Q: What does HSE06 give for Cu8WMo3Te16 (P-4m2)?
A: The theoretical band-gap energy is 0.87 eV.

Q: What does r²SCAN+rVV10 give for MgTiPt2Sb2 (I-42d)?
A: The shear modulus is 57 GPa and the modulus of elasticity is 150 GPa.

Q: What does r²SCAN give for orthorhombic Ti₄W₆O₂₅ (Cmcm)?
A: The net spin moment is 0.00 Bohr magnetons per atom.

Q: What does r²SCAN+rVV10 give for rhombohedral GaCr₃Te₈ (R3̄m)?
A: The site magnetic moment (max.) is 3.06 Bohr magnetons, the magnetization is 0.00 T, the magnitude of the spin polarisation P at the Fermi energy is 0.00 % and the min(E_non-FM) − EFM is -39.2 meV per magnetic atom.

Task: estimate the r²SCAN result for rhombohedral neodymium(III) oxide(011̄2) (R3̄c) (remark: 4f levels left out).
Answer: ionization potential (IP) 4.28 eV

Q: What does r²SCAN give for α-magnesium sesquicarbide?
A: The theoretical smallest direct gap is 2.98 eV.

Task: estimate the HSE06 result for triclinic PbGa₈Ti₇O₂₈ (P1).
Answer: theoretical E_gap with SO coupling 4.14 eV, ρ_calc 4.51 g/cc and decomposition energy ΔEd (compound minus competing phases) 98 meV per atom

Q: What does r²SCAN+U, at the ground state's structure give for Lu3YO6 (R3)?
A: The predicted Ce³⁺ 5d level position below the host CBM is 0.28 eV.

Task: estimate the the study of adsorption in the RPA (on RPBE's orbitals and r²SCAN+rVV10's structures) result for tetragonal ThGeS₄(101) (I4₁/a) (sites: 1).
Answer: E_ads^RPA(CO) -0.61 eV

Task: estimate the r²SCAN result for rhombohedral Sr₉Ag₃Ir₈O₃₆ (R3).
Answer: ΔEf -1.49 eV atom⁻¹

Q: What does r²SCAN give for YSiBO5 (P21/c)?
A: The ΔEf is -3.24 eV atom⁻¹.

Q: What does r²SCAN give for monoclinic Pb₂HfO₆ (P2/c)?
A: The ρ_calc is 9.62 g/cc, the decomposition energy ΔEd (compound minus competing phases) is 18 meV per atom and the E_coh is 5.12 eV atom⁻¹.

Q: What does r²SCAN+U give for Sr7GdMn8Se8O48 (P1)?
A: The ΔEf is -1.79 eV atom⁻¹.

Q: What does r²SCAN give for orthorhombic CuAl₃O₆ (Pna2₁)?
A: The net spin moment is 0.00 Bohr magnetons per atom.

Q: What does r²SCAN give for trigonal BaMgO₂(011̄1) (P3₁21)?
A: The surface formation energy is 1.08 J/m².

Task: estimate the r²SCAN result for IrSn2Ge (P21/c).
Answer: net spin moment 0.00 Bohr magnetons per atom

Task: estimate the r²SCAN result for rhombohedral Lu₃As₅O₁₂(32̄1̄2) (R3) (remark: may be polar).
Answer: surface formation energy 0.76 J/m²

Q: What does r²SCAN give for Ir2Si (P-62m) (no spin)?
A: The ΔEf is -0.34 eV atom⁻¹.

Task: estimate the r²SCAN result for triclinic Na₆Ba₃Zr₂₆N₃₉ (P1).
Answer: volume 14.5 Å^3/atom

Task: estimate the r²SCAN result for the (201) surface of Ba2Sr2Hf3Nb4O15 (P4/mmm).
Answer: surface formation energy 1.49 J/m²

Task: estimate the r²SCAN result for tetragonal calcium orthovanadate (I4₁22).
Answer: ρ_calc 3.29 g/cc, decomposition energy ΔEd (compound minus competing phases) -17 meV per atom and E_coh 6.04 eV atom⁻¹
Experiment gives Ca3V2O8 (R3c) a density of 3.177 g/cm³ (X-ray density).

Q: What does HSE06 give for Mg4CdIn2Ga4O8(PO4)4 (C2/m)?
A: The theoretical smallest direct gap is 4.40 eV and the theoretical E_gap with SO coupling is 4.40 eV.

Q: What does r²SCAN give for tetragonal LiBaMgGaSiN₄ (I4̄)?
A: The bulk modulus is 116 GPa.

Task: estimate the r²SCAN result for hexagonal CoNi₂ (P6₃/mmc).
Answer: shear modulus 96 GPa and modulus of elasticity 251 GPa